Simulation summary

Within r²SCAN, C interstitial at the Si-core 90° basal Shockley partial dislocation in hexagonal silicon carbide (space group #186) (4H polytype, Burgers vector 1/3⟨1-100⟩, line along ⟨11-20⟩, glide plane (0001), core structure: glide set, with the double-period reconstruction, one defect per 12.3 Å of line) (remark: this method missed its lab check in Si; the core shifts or is rebuilt, so it depends on the defects' spacing) is found to have a binding energy to the dislocation in charge state 0 (positive = attractive) of 3.68 eV, a binding energy to the dislocation in charge state +2 (positive = attractive) of 3.60 eV, a binding energy to the dislocation in charge state +1 (positive = attractive) of 3.73 eV, a binding energy to the dislocation in charge state -1 (positive = attractive) of 4.04 eV and a binding energy to the dislocation in charge state -2 (positive = attractive) of 4.13 eV.

B interstitial at a basal ⟨a⟩ edge dislocation in hexagonal ruthenium metal (space group #194) (Burgers vector b = 1/3⟨11-20⟩, dislocation line ∥ ⟨1-100⟩, glide plane (0001), defect spacing along the line 9.3 Å) was studied in GGA-PBEsol (remark: the same calculation in r2SCAN missed its lab check in other metals), where its defect–dislocation interaction energy, with attraction counted as positive equals 2.19 eV.

Mg on Ga's site at the As core of the 30° Shockley partial in GaAs (space group F-43m) (Burgers vector 1/6⟨112⟩, line along ⟨110⟩, glide plane (111), core structure: glide set, with its core atoms paired along the line, one defect per 16.0 Å of line) was studied in r²SCAN (remark: this method missed its lab check in Si; includes the potential of a charged line, which depends on the cell), where its dislocation binding energy for a Fermi level 0.1 eV above the valence band maximum, positive if attractive equals 0.56 eV and its dislocation binding energy for a Fermi level 0.65 eV above the valence band maximum, positive if attractive equals 0.56 eV.

Within HSE06 on r2SCAN geometries, H interstitial at the perfect screw dislocation in cubic silicon (space group #227) (Burgers vector 1/2⟨110⟩, line along ⟨110⟩, core structure: glide set, reconstructed with a double period, one defect per 15.4 Å of line) (remark: the same calculation in r2SCAN missed its lab check) is found to have a binding energy to the dislocation in charge state +1 (positive = attractive) of 0.78 eV.

Substitutional Ni on the Mo site at the 1/2⟨111⟩ edge dislocation in cubic molybdenum (space group #229) (Burgers vector b = 1/2⟨111⟩, ξ = ⟨112⟩, glide on (110), linear defect density of 1 per 7.7 Å) was studied in r2SCAN on PBEsol geometries (remark: this method missed its lab check in other metals), where its defect–dislocation interaction energy, with attraction counted as positive equals 1.57 eV.

W-site Sb impurity at the mixed dislocation (b = 1/2⟨111⟩, character angle 71°) in cubic tungsten (space group #229) (Burgers vector b = 1/2⟨111⟩, ξ = ⟨111⟩, glide on (110), linear defect density of 1 per 8.2 Å) was studied in RPBE on PBEsol geometries (remark: the same calculation in r2SCAN missed its lab check), where its defect–dislocation interaction energy, with attraction counted as positive equals 1.49 eV.

Within RPBE on PBEsol geometries, the copper vacancy at the 60° dislocation with b = 1/2⟨110⟩ in cubic copper (space group #225) (Burgers vector b = 1/2⟨110⟩, ξ = ⟨110⟩, glide on (111), linear defect density of 1 per 7.6 Å) (remark: the same calculation in r2SCAN missed its lab check) is found to have a defect–dislocation interaction energy, with attraction counted as positive of 0.29 eV.

Within RPBE on PBEsol geometries, substitutional Zn on the Rh site at the 1/2⟨110⟩ edge dislocation in cubic metallic rhodium (space group #225) (Burgers vector b = 1/2⟨110⟩, ξ = ⟨112⟩, glide on (111), linear defect density of 1 per 9.3 Å) (remark: the same calculation in r2SCAN missed its lab check in other metals) is found to have a defect–dislocation interaction energy, with attraction counted as positive of 0.24 eV.

Sc substituting for Co at the basal ⟨a⟩ edge dislocation in hexagonal cobalt (space group #194) (Burgers vector b = 1/3⟨11-20⟩, dislocation line ∥ ⟨1-100⟩, glide plane (0001), defect spacing along the line 8.7 Å) was studied in RPBE (remark: the same calculation in r2SCAN missed its lab check in other metals), where its defect–dislocation interaction energy, with attraction counted as positive equals 0.80 eV.

Substitutional Co on the Ge site at the 30° Shockley partial dislocation in cubic germanium (space group #227) (Burgers vector 1/6⟨112⟩, line along ⟨110⟩, glide plane (111), core structure: glide set, with its core atoms paired along the line, one defect per 16.1 Å of line) was studied in r²SCAN (remark: this method missed its lab check in Si), where its dislocation binding energy for a Fermi level 0.09 eV above the valence band maximum, positive if attractive equals 0.57 eV and its dislocation binding energy for a Fermi level 0.23 eV above the valence band maximum, positive if attractive equals 0.60 eV.

Sn_Ir at the 60° 1/2⟨110⟩ dislocation in cubic iridium (space group #225) (Burgers vector b = 1/2⟨110⟩, ξ = ⟨110⟩, glide on (111), linear defect density of 1 per 8.1 Å) was studied in GGA-PBEsol (remark: the same calculation in r2SCAN missed its lab check in other metals), where its defect–dislocation interaction energy, with attraction counted as positive equals 1.10 eV.

Within GGA-PBEsol, Mg_Al at the 60° 1/2⟨110⟩ dislocation in cubic aluminum (space group #225) (Burgers vector b = 1/2⟨110⟩, ξ = ⟨110⟩, glide on (111), linear defect density of 1 per 8.5 Å) (remark: the same calculation in r2SCAN missed its lab check) is found to have a defect–dislocation interaction energy, with attraction counted as positive of 0.18 eV.

Within GGA-PBEsol, substitutional Mg on the Ta site at the 1/2⟨111⟩ edge dislocation in cubic tantalum metal (space group #229) (Burgers vector b = 1/2⟨111⟩, ξ = ⟨112⟩, glide on (110), linear defect density of 1 per 8.0 Å) (remark: the same calculation in r2SCAN missed its lab check) is found to have a defect–dislocation interaction energy, with attraction counted as positive of 0.37 eV.

Substitutional Mn on the Ga site at a pure-edge threading dislocation (b = a) in hexagonal gallium(III) nitride (space group #186) (Burgers vector 1/3⟨11-20⟩, line along [0001], glide plane (1-100), core structure: 5/7 ring, one defect per 10.4 Å of line) was studied in dielectric-dependent r2SCAN hybrid on r2SCAN geometries (remark: the same calculation in r2SCAN missed its lab check in Si), where its binding energy of the defect to the dislocation, positive for attraction, Fermi level 51% of the way from VBM to CBM, charge state +1 at the core vs -1 in the bulk equals 0.95 eV.

Within dielectric-dependent r2SCAN hybrid on r2SCAN geometries, manganese on the gallium sublattice at the P-core 30° Shockley partial dislocation in cubic gallium(III) phosphide (space group #216) (Burgers vector 1/6⟨112⟩, line along ⟨110⟩, glide plane (111), core structure: glide set, with its core atoms paired along the line, one defect per 15.4 Å of line) (remark: the same calculation in r2SCAN missed its lab check in Si; includes the potential of a charged line, which depends on the cell) is found to have a binding energy to the dislocation in charge state -1 (positive = attractive) of 0.65 eV.